With r2SCAN+rVV10, we obtain for a bilayer of α-In2Se3 (fourfold side up) on α-In2Se3 (fourfold side down) with its upper layer shifted 5/12 of the cell's long diagonal from AbBcA AcBbA stacking (at +1% biaxial strain, sites lettered from the bottom, anions in capitals, AbBcA BaCcB is at 1/3) (remark: not checked against measurements) an energy difference relative to the AbBcA BaCcB stacking configuration of 12.18 meV per unit cell, a vertical distance between the nearest atomic planes of adjacent layers of 3.107 Å and a dipole potential step (upper vacuum relative to lower vacuum) of 18.3 mV.